rearranged form of amorphous SiO2 with F, one impact of a neutral 25 eV Kr atom, incident along the normal, on a line that passes 0.56 Å from F 1.4 Å below the top and 0.92 Å from Si 2.3 Å below the top, slab at 0 K, at the moment of the greatest force on the projectile by r2SCAN molecular dynamics (remark: the total energy wasn't well conserved; one trajectory, not a mean; a learned potential made the glass) => E_kin of the projectile 15.40 eV
clean W(110) surface after addition of 3.5 H/nm², recoil ejection of W from the surface, kick along the outward normal to W, 10 W-W and 1 W-H bonds to the surface, 1.06 Å below the highest atom, 0.85 nm² cell at 0 K, one trajectory at 11.21 eV recoil by r2SCAN molecular dynamics => normal translational energy En of W at time 16.19 fs 9.96 eV, normal translational energy En of W at time 31.59 fs 8.45 eV, normal translational energy En of W at time 49.19 fs 6.69 eV, normal translational energy En of W at time 68.99 fs 4.83 eV, normal translational energy En of W at time 94.83 fs 3.21 eV, normal translational energy En of W at time 124.83 fs 2.06 eV
excess Ir atom in non-crystalline Si4O5N2, defect charge 0, ensemble average over cells by r2SCAN+rVV10 on r2SCAN geometries (remark: not checked against measurements; a learned potential made the glass) => barrier to diffuse 10 Å from its lowest-energy site 3.86 eV
initially bare InP(110), after adsorbing 10.9 Br per nm², removal of one surface atom as PBr3(g), 1.47 nm² cell by rev-vdW-DF2//r2SCAN+rVV10 (remark: not checked against measurements; a rebuilt layer, which a real surface needn't reach; an upper bound) => removal energy of the most easily removed site found, with surface species providing any ligands 2.62 eV
indium gallium oxide (amorphous, 1 In per 2 Ga), O atom (bonded to 1 In and 2 Ga; 2.72 Å from the defect) at interstitial H (charge -1; as a hydroxyl; nearest metals Ga at 2.4 Å, Ga at 2.5 Å, Ga at 2.5 Å, In at 2.9 Å and Ga at 3.2 Å) by r²SCAN (remark: such values missed their lab check; a learned potential made the glass; metals trap two of the electrons, and in HSE06 such forms are almost never as stable as charge +1) => ¹⁷O quadrupole coupling C_Q (eQV_zz/h) -6.17 MHz, electric-field-gradient (EFG) asymmetry η 0.89
T-phase (P42/nmc) HfO2 (110) film with 8 layers of metal ions and vacuum on both sides, planes indexed in a 3.6 Å × 3.6 Å × 5.2 Å cell, no surface passivation, after in-plane cell relaxation, using pre-relaxation areas by r2SCAN+rVV10 (remark: not checked against measurements) => mean cation–O bond length for 2-coordinate O on the lower-vacuum-level side 2.02 Å, average Bader charge of 2-fold cation-coordinated oxygen at the lower-vacuum-level surface -1.26 e, mean cation–O bond length for 3-coordinate O on the lower-vacuum-level side 2.10 Å, average Bader charge of 3-fold cation-coordinated oxygen at the lower-vacuum-level surface -1.32 e
wet-etch step in which aqueous H3PO4 breaks the Sn-O bond of Sn(OH)3-OIn(OH)2(H2O) (cluster model of an IGZO- or ITO-type oxide of In, Ga, Zn or Sn), 3 further explicit waters, etchant at 1 mol/L, a second alternative to the lowest path found, a path on which the metal first binds the new group by ωB97M-V/SMD//B3LYP-D4 (remark: this method missed its lab check; rough, as a constrained structure stands in for a saddle; the metal has fewer neighbors than in many solids, so may react far more easily than its film; the metal may hold too few waters; ωB97M-V's barriers on metals are below measured ones; forms with a further bridge, which can be much lower, were left out) => Gibbs energy of activation at 25 °C taken as the largest increase from the reactants or any preceding minimum 63.8 kJ/mol
a-InGaZnO (In:Ga:Zn = 2:1:2), O atom (bonded to 3 In and 1 Zn; 2.82 Å from the defect) at an O vacancy (charge 0; the missing O was bonded to 3 In and 1 Zn; nearest metals In at 1.7 Å, Zn at 1.8 Å, In at 2.1 Å, In at 2.6 Å and Zn at 3.5 Å) by HSE06 on r2SCAN geometries (remark: such values missed their lab check; a learned potential made the glass) => ¹⁷O quadrupole coupling C_Q (eQV_zz/h) -2.96 MHz